First-principles data

With HSE06 at r2SCAN's lattice, we obtain for the carbon-oxygen pair (C(N)–O(N)) in beta-Si3N4 (space group #176) (charge state 0, Cs symmetry) a ⟨d(C–Si)⟩ over 3 Si neighbors of the defect C of 1.741 angstrom and a ⟨d(O–Si)⟩ over 2 Si neighbors of the defect O of 1.761 angstrom. Calculations on the carbon-carbon pair (C(N)–C(N)) in N2 O1 Si2 (space group #36) (C1-symmetric defect with net charge 0) with HSE06 at r2SCAN's lattice yield an average C–Si bond length over 3 bonds to one of the two C atoms in the defect of 1.807 angstrom and an average C–Si distance over 3 neighbors for the second of the defect's two C atoms of 1.812 angstrom. With PBEsol at r2SCAN's lattice, we obtain for the carbon-vacancy pair (C(Si)–V(Si)) in diamond cubic Si (-2 charge state, slightly distorted from Cs to C1 symmetry) (remark: the ground state's spin is unsure) an average C–Si bond length (3 bonds of the defect C, 64-site supercell, single k-point) of 1.876 angstrom.